First-principles data

compound, case, functional, maximum harmonic frequency ω_max [cm⁻¹]
aqueous [Zr(P2O7)(H2O)6], "square antiprismatic, singlet, ligand bound by 2 phosphoryl O; ligand, in any protonation state: pyrophosphate", B3LYP-D4/C-PCM with no outer waters, 3824